r²SCAN+rVV10 run on clean Ge(001)-2×1, neutral Te atom on Ge's site, 1.28 nm² cell (remark: its electronic state is in doubt) finished: average length of the Te–host bonds in the third atomic layer, in the trough between dimer rows = 2.75 Å